Simulation summary

crystal  symmetry  theory  remark  result
Y3Ru4Al12 (10-10)  P63/mmc  RPBE  on the YAl2 side of (10−10), next to Ru and Y  dissociative adsorption barrier of gas-phase N2 (RPBE) 0.59 eV; activation barrier Ea for N2(ads) dissociation calculated with the RPBE functional 1.29 eV; transition-state energy ETS for dissociative adsorption of N2 with the RPBE functional 0.59 eV
Tc3Co (010)  Pmm2  RPBE  on the Tc7Co side of (010), next to Tc  dissociative adsorption barrier of gas-phase N2 (RPBE) 0.37 eV; activation barrier Ea for N2(ads) dissociation calculated with the RPBE functional 0.73 eV; transition-state energy ETS for dissociative adsorption of N2 with the RPBE functional 0.37 eV
LaCo4Zn (010)  Cmmm  RPBE  on the Co side of (010), next to Co  dissociative adsorption barrier of gas-phase N2 (RPBE) 1.51 eV; transition-state energy ETS for dissociative adsorption of N2 with the RPBE functional 1.51 eV
HfCoP (101)  Pnma  RPBE  on (101), next to Co and Hf  dissociative adsorption barrier of gas-phase N2 (RPBE) 0.81 eV; activation barrier Ea for N2(ads) dissociation calculated with the RPBE functional 1.77 eV; transition-state energy ETS for dissociative adsorption of N2 with the RPBE functional 0.81 eV; RPBE dissociative adsorption energy of N2 (adjacent fragments) 0.78 eV
Mn7Ni2Al7 (122)  Pmm2  RPBE  on the second side of (122), next to Al, Mn and Ni  dissociative adsorption barrier of gas-phase N2 (RPBE) 1.26 eV; transition-state energy ETS for dissociative adsorption of N2 with the RPBE functional 1.26 eV; RPBE dissociative adsorption energy of N2 (adjacent fragments) -0.72 eV
Cr23C6-type Fe23B6 (111)  Fm-3m  RPBE  on (111), next to Fe  dissociative adsorption barrier of gas-phase N2 (RPBE) 0.23 eV; activation barrier Ea for N2(ads) dissociation calculated with the RPBE functional 0.61 eV; transition-state energy ETS for dissociative adsorption of N2 with the RPBE functional 0.23 eV; RPBE dissociative adsorption energy of N2 (adjacent fragments) -1.10 eV
Sc2Co3Ga (0001)  R-3m  RPBE  on (0001)  dissociative adsorption barrier of gas-phase N2 (RPBE) 0.00 eV
TiTa2WP4 (001)  Pmm2  RPBE  on the Ti side of (001), with the saddle 0.44 eV below the gas  dissociative adsorption barrier of gas-phase N2 (RPBE) 0.00 eV